First-principles data

Sr2MnF6 (Cmce); PBE+U; formation energy: -3.73 eV per atom
GeScSbSe4 (R3m); vdW-DF-C09; formation energy: -0.50 eV per atom